Simulation summary

compound	space group	system	theory	remark	result
InBi4Te7	P-3m1, #164	W at the Bi position (site 1 of 2), dopant: W, 8.33%	r2SCAN+D3(BJ)	-	length of lattice vector a 4.371 Å; unit-cell parameter c 24.40 Å; mean dopant-site bond length (CN = 6) 2.763 Å; volume change per atom -0.889 %
Hf3S5Te	P31m, #157	-	rVV10	-	formation energy -1.53 eV per atom
CdGePAs	I212121, #24	-	SCAN	doubtful: it includes the strain energy of another functional's geometry	formation energy -0.12 eV per atom
B2 IrAl	Pm-3m, #221	Pb at the Ir position, sublattice concentration 1/16	DFT-LDA	-	near-Fermi-level density of states (DOS, window half-width ≈ 0.4 eV) 0.362 states/eV per atom
ordered Mg0.25Cd0.75S0.25Se0.75(0 1 0) slab	Cm, #8	film 10.6 angstroms in thickness	r2SCAN+D3(BJ)	-	CBM depth below vacuum 3.97 eV
L12 TiRh3(1 1 1) slab	-	film 8.8 angstroms in thickness	GGA-PBEsol	-	vacuum work function 4.84 eV
chalcopyrite CdSnP2	-	Se at the Sn position, sublattice concentration 1/8	MS1	doubtful: it includes the strain energy of another functional's geometry	substitution energy 2.60 eV
Rh3NiGa2(11-20) slab	P-3m1, #164	film 6.3 angstroms in thickness	r2SCAN+rVV10	doubtful	near-Fermi-level density of states (DOS, window half-width ≈ 0.2 eV) 0.448 states/eV per atom
SrIn5	P6/mmm, #191	neutral Sr vacancy, Sr-rich environment, 36 atoms per supercell	SevenNet-l3i5 (machine-learned potential)	doubtful	E_form 1.76 eV
TmPtSb	F-43m, #216	-	r²SCAN	-	near-Fermi-level density of states (DOS, window half-width ≈ 0.2 eV) 2.922 states/eV per atom; average vF 0.646 10⁵ m/s; degree of spin polarisation around EF -92.58 %; largest atomic spin magnetic moment 1.714 Bohr magnetons
Sc3GaAl2N6	P-3m1, #164	neutral Sc vacancy (site 1 of 2), simulation box of 48 atoms	GGA-PBEsol	doubtful: the moment doesn't fit the electron count, so bands are partly filled on this k-mesh	total spin moment per cell 0.642 Bohr magnetons; largest atomic spin magnetic moment 0.134 Bohr magnetons
AcOH	R-3m, #166	P at the O position, sublattice concentration 1/8	r²SCAN	-	length of lattice vector a 4.286 Å; unit-cell parameter c 20.57 Å; mean dopant-site bond length (CN = 4) 2.726 Å; volume change per atom 2.549 %